DFT results

formula; symmetry; theory; average electron effective mass [m_0]
Al1 Ba1 Ga1 Se6 Si1; P1; r2SCAN meta-GGA; 0.44